DFT results

We ran r²SCAN+SOC on hole-type charge carriers in shortite Na$_{2}$Ca$_{2}$(CO$_{3}$)$_{3}$ and found that its Seebeck coefficient at 600 K (doping 1e+18 per cm³) is 734 μV/K, its Seebeck coefficient at 600 K (doping 1e+19 per cm³) is 536 μV/K, its Seebeck coefficient at 600 K (doping 1e+20 per cm³) is 339 μV/K and its Seebeck coefficient at 600 K (doping 1e+21 per cm³) is 150 μV/K.

When hole-type charge carriers in quicklime (CaO) [Pm$\bar{3}$m, no. 221] is calculated with HSE06+SOC, the Seebeck coefficient at 600 K (doping 1e+18 per cm³) is 696 μV/K, the Seebeck coefficient at 600 K (doping 1e+19 per cm³) is 498 μV/K, the Seebeck coefficient at 600 K (doping 1e+20 per cm³) is 303 μV/K and the Seebeck coefficient at 600 K (doping 1e+21 per cm³) is 134 μV/K.

When electrons in LiGe [I41/a] is calculated with HSE06+SOC, the Seebeck coefficient at 600 K (doping 1e+18 per cm³) is -6 μV/K, the Seebeck coefficient at 600 K (doping 1e+19 per cm³) is -9 μV/K, the Seebeck coefficient at 600 K (doping 1e+20 per cm³) is -33 μV/K and the Seebeck coefficient at 600 K (doping 1e+21 per cm³) is -73 μV/K.

We ran r²SCAN+SOC on hole-type charge carriers in Ag$_{2}$SnSeS$_{2}$ [Cmc2$_{1}$, no. 36] (remark: The undoped crystal's own electrons and holes change the coefficient by 10 μV/K or more up to 10¹⁹ per cm³ at 600 K and up to 10²⁰ at 900 K, and the second set's often at heavier doping and lower temperature too. Those values, of which some even have their sign reversed, hang on the gap, and on giving electrons and holes the same relaxation time. r2SCAN usually makes a gap too narrow. HSE06 gives these bands a gap of 1.04 eV) and found that its Seebeck coefficient at 600 K (doping 1e+18 per cm³) is 45 μV/K, its Seebeck coefficient at 600 K (doping 1e+19 per cm³) is 501 μV/K, its Seebeck coefficient at 600 K (doping 1e+20 per cm³) is 324 μV/K and its Seebeck coefficient at 600 K (doping 1e+21 per cm³) is 139 μV/K.

We ran HSE06+SOC on n-type carriers in BiRuTe [P2$_{1}$/c, no. 14] and found that its Seebeck coefficient at 600 K (doping 1e+18 per cm³) is -629 μV/K, its Seebeck coefficient at 600 K (doping 1e+19 per cm³) is -442 μV/K, its Seebeck coefficient at 600 K (doping 1e+20 per cm³) is -261 μV/K and its Seebeck coefficient at 600 K (doping 1e+21 per cm³) is -138 μV/K.

We ran r²SCAN+SOC on holes in BaO2 [Cmce] (remark: The holes are so heavy that they may hop rather than move in bands, which the calculation assumes) and found that its Seebeck coefficient at 600 K (doping 1e+18 per cm³) is 766 μV/K, its Seebeck coefficient at 600 K (doping 1e+19 per cm³) is 568 μV/K, its Seebeck coefficient at 600 K (doping 1e+20 per cm³) is 369 μV/K and its Seebeck coefficient at 600 K (doping 1e+21 per cm³) is 171 μV/K.

When n-type carriers in TlScSe$_{2}$ [R$\bar{3}$m, no. 166] is calculated with r²SCAN+SOC (remark: The undoped crystal's own electrons and holes change the coefficient by 10 μV/K or more up to 10¹⁸ per cm³ at 600 K and up to 10¹⁹ at 900 K, and the second set's often at heavier doping and lower temperature too. Those values, of which some even have their sign reversed, hang on the gap, and on giving electrons and holes the same relaxation time. r2SCAN usually makes a gap too narrow. HSE06 gives these bands a gap of 0.88 eV), the Seebeck coefficient at 600 K (doping 1e+18 per cm³) is -713 μV/K, the Seebeck coefficient at 600 K (doping 1e+19 per cm³) is -558 μV/K, the Seebeck coefficient at 600 K (doping 1e+20 per cm³) is -361 μV/K and the Seebeck coefficient at 600 K (doping 1e+21 per cm³) is -173 μV/K.

We ran r²SCAN+SOC on holes in WMoSe3S [P-6m2] (remark: The undoped crystal's own electrons and holes change the coefficient by 10 μV/K or more up to 10¹⁸ per cm³ at 600 K and up to 10¹⁹ at 900 K, and the second set's often at heavier doping and lower temperature too. Those values, of which some even have their sign reversed, hang on the gap, and on giving electrons and holes the same relaxation time. r2SCAN usually makes a gap too narrow. HSE06 gives these bands a gap of 0.79 eV) and found that its Seebeck coefficient at 600 K (doping 1e+18 per cm³) is 483 μV/K, its Seebeck coefficient at 600 K (doping 1e+19 per cm³) is 363 μV/K, its Seebeck coefficient at 600 K (doping 1e+20 per cm³) is 184 μV/K and its Seebeck coefficient at 600 K (doping 1e+21 per cm³) is 72 μV/K.

When n-type carriers in BaSrAg$_{2}$Se$_{2}$F$_{2}$ [P4mm, no. 99] is calculated with HSE06+SOC, the Seebeck coefficient at 600 K (doping 1e+18 per cm³) is -436 μV/K, the Seebeck coefficient at 600 K (doping 1e+19 per cm³) is -243 μV/K and the Seebeck coefficient at 600 K (doping 1e+20 per cm³) is -89 μV/K.

We ran r²SCAN+SOC on hole-type charge carriers in CsLi(NH$_{2}$)$_{2}$ [P6$_{2}$22, no. 180] (remark: The holes are so heavy that they may hop rather than move in bands, which the calculation assumes) and found that its Seebeck coefficient at 600 K (doping 1e+18 per cm³) is 792 μV/K, its Seebeck coefficient at 600 K (doping 1e+19 per cm³) is 594 μV/K, its Seebeck coefficient at 600 K (doping 1e+20 per cm³) is 395 μV/K and its Seebeck coefficient at 600 K (doping 1e+21 per cm³) is 190 μV/K.

When electrons in YB4 [P4/mbm] is calculated with HSE06+SOC, the Seebeck coefficient at 600 K (doping 1e+18 per cm³) is 3 μV/K, the Seebeck coefficient at 600 K (doping 1e+19 per cm³) is 3 μV/K, the Seebeck coefficient at 600 K (doping 1e+20 per cm³) is 3 μV/K and the Seebeck coefficient at 600 K (doping 1e+21 per cm³) is -5 μV/K.

When hole-type charge carriers in Ge$_{3}$As$_{2}$P [C2/m, no. 12] is calculated with r²SCAN+SOC (remark: The undoped crystal's own electrons and holes change the coefficient by 10 μV/K or more up to 10¹⁸ per cm³ at 600 K and up to 10¹⁹ at 900 K, and the second set's often at heavier doping and lower temperature too. Those values hang on the gap, and on giving electrons and holes the same relaxation time. r2SCAN usually makes a gap too narrow. HSE06 gives these bands a gap of 0.98 eV), the Seebeck coefficient at 600 K (doping 1e+18 per cm³) is 530 μV/K, the Seebeck coefficient at 600 K (doping 1e+19 per cm³) is 347 μV/K, the Seebeck coefficient at 600 K (doping 1e+20 per cm³) is 161 μV/K and the Seebeck coefficient at 600 K (doping 1e+21 per cm³) is 32 μV/K.

When electrons in YMgInS4 [Imma] is calculated with r²SCAN+SOC, the Seebeck coefficient at 600 K (doping 1e+18 per cm³) is -393 μV/K, the Seebeck coefficient at 600 K (doping 1e+19 per cm³) is -205 μV/K and the Seebeck coefficient at 600 K (doping 1e+20 per cm³) is -70 μV/K.

When n-type carriers in TaNiTe$_{5}$ [Cmcm, no. 63] is calculated with r²SCAN+SOC (remark: The undoped crystal's own electrons and holes change the coefficient by 10 μV/K or more up to 10²⁰ per cm³ at 300 K, up to 10²⁰ at 600 K and up to 10²¹ at 900 K, and the second set's often at heavier doping and lower temperature too. Those values hang on the overlap, and on giving electrons and holes the same relaxation time. r2SCAN can close a real gap. HSE06 gives these bands no gap), the Seebeck coefficient at 600 K (doping 1e+18 per cm³) is -2 μV/K, the Seebeck coefficient at 600 K (doping 1e+19 per cm³) is -2 μV/K, the Seebeck coefficient at 600 K (doping 1e+20 per cm³) is -2 μV/K and the Seebeck coefficient at 600 K (doping 1e+21 per cm³) is -4 μV/K.

When n-type carriers in KCuO [I4/mmm, no. 139] is calculated with r²SCAN+SOC, the Seebeck coefficient at 600 K (doping 1e+18 per cm³) is -627 μV/K, the Seebeck coefficient at 600 K (doping 1e+19 per cm³) is -430 μV/K, the Seebeck coefficient at 600 K (doping 1e+20 per cm³) is -239 μV/K and the Seebeck coefficient at 600 K (doping 1e+21 per cm³) is -75 μV/K.

When electrons in CaBiO3 [R3] is calculated with r²SCAN+SOC (remark: The undoped crystal's own electrons and holes change the coefficient by 10 μV/K or more up to 10¹⁸ per cm³ at 900 K, and the second set's often at heavier doping and lower temperature too. Those values hang on the gap, and on giving electrons and holes the same relaxation time. r2SCAN usually makes a gap too narrow. HSE06 gives these bands a gap of 1.66 eV), the Seebeck coefficient at 600 K (doping 1e+18 per cm³) is -638 μV/K, the Seebeck coefficient at 600 K (doping 1e+19 per cm³) is -440 μV/K, the Seebeck coefficient at 600 K (doping 1e+20 per cm³) is -248 μV/K and the Seebeck coefficient at 600 K (doping 1e+21 per cm³) is -92 μV/K.